DFT results

fluorine-terminated m-HfO₂(001) with a bridging F density of 7.6 nm⁻², C atom (bonded to 3 H and Si; one of 3 alike) of intact adsorbed SiMe3(NMe2), adsorption density 0.95 nm⁻² / r2SCAN ΔSCF on r2SCAN+rVV10 geometries (remark: not checked against measurements; one of several forms of this termination; the surface is metastable, as it has a lower form) / core-level C 1s binding-energy shift (relative to C bonded to 3 H and Si in gaseous SiMe3(NMe2)): -0.04 eV / initial-state part of the C 1s shift (relative to C bonded to 3 H and Si in gaseous SiMe3(NMe2)): 0.95 eV / final-state (screening) part of the C 1s shift (relative to C bonded to 3 H and Si in gaseous SiMe3(NMe2)): -0.99 eV
amorphous SiO₂ with a surface Si-CH₃ density of 4.1 nm⁻², C atom (in a molecule with no bond to the surface; bonded to H and 2 C; one of 4 alike) of intact adsorbed benzotriazole, adsorption density 0.69 nm⁻² / HSE06 ΔSCF on r2SCAN+rVV10 geometries (remark: not checked against measurements; one small patch, and a learned potential made the glass) / core-level C 1s binding-energy shift (relative to C bonded to H and 2 C in gaseous benzotriazole, a mean over 4 such atoms): -1.31 eV